Q: What does mTASK give for PbTeWO6 (P3)?
A: The electron band mass is 1.15 m0.

Q: What does DFT-PBEsol give for Sn₂Sc₂O₇ (Fd3̄m)?
A: The electron band mass is 0.39 m0.

Task: estimate the DFT-PBEsol result for SnZr₃Sr₄O₁₂ (P4/mmm) (at 2 GPa).
Answer: electron band mass 0.56 m0

Task: estimate the DFT-PBEsol result for InSbCl₆ (C2/m) (remark: doubtful).
Answer: electron band mass 0.50 m0